Simulation summary

compound; case; theory; remark; Hf 4f7/2 chemical shift referenced to the substrate's own Hf 4f7/2 line [eV]
aminated monoclinic HfO2(001), with 3.8 bridging NH2 and 3.8 bridging OH per nm²; "surface Hf atom (bonded to 5 O and N, and to F of the adsorbate; 1.2 Å below the adsorbate-free surface's top heavy atom; one of 2 alike) beside reacted MoF6 (split into F5Mo (on O) and F (on Hf)), coverage 0.95 per nm²"; PBEsol ΔSCF on r²SCAN+rVV10 geometries; "its lab check passed, but had no case like this; the surface is metastable, as it has a lower form; other products may be lower; less sure for a transition metal in a compound"; -0.14